DFT results

According to PBEsol on HSE06 geometries, the O_i–F_i pair in diamond cubic silicon (charge 0, spin 1/2, about Cs symmetry, nucleus: Si with 4 Si at 2.35 to 2.37 Å, 3.16 Å from the atom with the most spin, mean of 2 alike) (remark: this charge is never the stable one; the isotropic part lacks core polarization) has an isotropic hyperfine interaction with the ²⁹Si nucleus of -31.0 MHz and a silicon-29 dipolar hyperfine coupling constant (A∥ − A_iso)/2 of 0.58 MHz. At the r2SCAN on HSE06 geometries level, the point defect Va_Si in 3C-silicon carbide (3C polytype, charge -1, spin 3/2, about Td symmetry, nucleus: Si with 4 C at 1.88 to 1.89 Å, 3.58 Å from the atom with the most spin, mean of 6 alike) (remark: the isotropic part lacks core polarization) shows an isotropic hyperfine interaction with the ²⁹Si nucleus of 0.61 MHz and a silicon-29 dipolar hyperfine coupling constant (A∥ − A_iso)/2 of -0.12 MHz. According to DFT-HSE06, C on Si's site in alpha-quartz SiO2 [P3221] (charge -1, spin 1/2, about C1 symmetry, nucleus: Si with 4 O at 1.61 to 1.63 Å, 2.63 Å from the atom with the most spin) (remark: this charge is never the stable one; the isotropic part lacks core polarization) has an isotropic hyperfine interaction with the ²⁹Si nucleus of -16.7 MHz and a silicon-29 dipolar hyperfine coupling constant (A∥ − A_iso)/2 of -2.01 MHz. According to DD-PBE0 on HSE06 geometries, the point defect Fe_Si in β-silicon nitride (charge +1, spin 5/2, about Cs symmetry, nucleus: Si with 4 N at 1.72 to 1.74 Å, 3.03 Å from the atom with the most spin, mean of 4 alike) (remark: a state with opposed spins is lower; not HSE06's ground state; the isotropic part lacks core polarization) has an isotropic hyperfine interaction with the ²⁹Si nucleus of -3.01 MHz and a silicon-29 dipolar hyperfine coupling constant (A∥ − A_iso)/2 of -0.61 MHz.